Simulation summary

Crystal & Method & Remark & High-frequency dielectric constant ε$_∞$ & Static relative permittivity \\
\hline
a-As–Te–Se (49 at.% As, 40 at.% Te and 11 at.% Se) & r2SCAN+rVV10 & a learned potential made the glass & 14.4 & 21.6 \\
a-Hf-Si-O-N (cation ratio Hf:Si = 72:28, N/(N+O) = 0.5) & r2SCAN+rVV10 & a learned potential made the glass & 5.14 & 19.7 \\